Simulation summary

compound	space group	system	functional	nearest-neighbor Co-S distance (charge state +2) [angstrom]	nearest-neighbor Co-S distance (charge state +1) [angstrom]	nearest-neighbor Co-S distance (charge state 0) [angstrom]
3R-MoS2	R3m	Co interstitial (Co_i)	HSE06	2.36	2.30	2.15